W2SiGe3 (space group Amm2) was studied in DFT-HSE06, where its elastic Debye temperature equals 525.5 K.